Computed values

1. LiNbO3-type MgTiO3 in R3c: r2SCAN a-axis thermal pressure coefficient at 300 K 4.2 MPa/K, thermal pressure coefficient along the b axis at 300 K 4.2 MPa/K, thermal pressure coefficient along the c axis at 300 K 3.5 MPa/K
2. B₁₃C₂ in R3̄m, No. 166: r2SCAN a-axis thermal pressure coefficient at 300 K 1.1 MPa/K, thermal pressure coefficient along the b axis at 300 K 1.1 MPa/K, thermal pressure coefficient along the c axis at 300 K 2.2 MPa/K
3. B₂BaGa₂O₇ in Cmcm, No. 63: r2SCAN a-axis thermal pressure coefficient at 300 K 1.6 MPa/K, thermal pressure coefficient along the b axis at 300 K 1.4 MPa/K, thermal pressure coefficient along the c axis at 300 K 1.9 MPa/K
4. B₂Ir₂Nd in Fddd, No. 70: r2SCAN a-axis thermal pressure coefficient at 300 K 3.6 MPa/K, thermal pressure coefficient along the b axis at 300 K 3.5 MPa/K, thermal pressure coefficient along the c axis at 300 K 3.4 MPa/K
5. Sr3Ga3SbSi2O14 in P321: r2SCAN a-axis thermal pressure coefficient at 300 K 1.9 MPa/K, thermal pressure coefficient along the b axis at 300 K 1.9 MPa/K, thermal pressure coefficient along the c axis at 300 K 2.3 MPa/K
6. BaSi2O5 in Pnma: r2SCAN a-axis thermal pressure coefficient at 300 K 2.1 MPa/K, thermal pressure coefficient along the b axis at 300 K 1.9 MPa/K, thermal pressure coefficient along the c axis at 300 K 2.0 MPa/K
7. ordered Ga₀.₅Al₀.₅N in Pmc2₁, No. 26: r2SCAN a-axis thermal pressure coefficient at 300 K 2.1 MPa/K, thermal pressure coefficient along the b axis at 300 K 2.1 MPa/K, thermal pressure coefficient along the c axis at 300 K 1.9 MPa/K
8. Ba₃NiO₄ in R3̄, No. 148: r2SCAN+U a-axis thermal pressure coefficient at 300 K 3.7 MPa/K, thermal pressure coefficient along the b axis at 300 K 3.7 MPa/K, thermal pressure coefficient along the c axis at 300 K 3.7 MPa/K
9. GaO₆Sc₃ in R3̄, No. 148: r2SCAN a-axis thermal pressure coefficient at 300 K 3.9 MPa/K, thermal pressure coefficient along the b axis at 300 K 3.9 MPa/K, thermal pressure coefficient along the c axis at 300 K 3.5 MPa/K
10. rhombohedral Ca₃O₅Si in R3m, No. 160: r2SCAN a-axis thermal pressure coefficient at 300 K 2.9 MPa/K, thermal pressure coefficient along the b axis at 300 K 2.9 MPa/K, thermal pressure coefficient along the c axis at 300 K 2.7 MPa/K
11. α-BaCu₂S₂: r2SCAN a-axis thermal pressure coefficient at 300 K 4.3 MPa/K, thermal pressure coefficient along the b axis at 300 K 5.1 MPa/K, thermal pressure coefficient along the c axis at 300 K 5.1 MPa/K
12. Fe₆Ga₆Sc in Immm, No. 71: r2SCAN a-axis thermal pressure coefficient at 300 K 4.8 MPa/K, thermal pressure coefficient along the b axis at 300 K 4.6 MPa/K, thermal pressure coefficient along the c axis at 300 K 4.8 MPa/K
13. Gd₂O₄Sr in Pnma, No. 62: r2SCAN a-axis thermal pressure coefficient at 300 K 3.5 MPa/K, thermal pressure coefficient along the b axis at 300 K 4.1 MPa/K, thermal pressure coefficient along the c axis at 300 K 3.2 MPa/K
14. Bi3Se4 in R-3m: r2SCAN+rVV10 a-axis thermal pressure coefficient at 300 K 1.6 MPa/K, thermal pressure coefficient along the b axis at 300 K 1.6 MPa/K, thermal pressure coefficient along the c axis at 300 K 1.9 MPa/K
15. Cu4O3 in I41/amd: r2SCAN a-axis thermal pressure coefficient at 300 K 1.8 MPa/K, thermal pressure coefficient along the b axis at 300 K 1.8 MPa/K, thermal pressure coefficient along the c axis at 300 K 1.6 MPa/K
16. Mn3O4 in I41/amd: r2SCAN+U a-axis thermal pressure coefficient at 300 K 2.5 MPa/K, thermal pressure coefficient along the b axis at 300 K 2.5 MPa/K, thermal pressure coefficient along the c axis at 300 K 3.2 MPa/K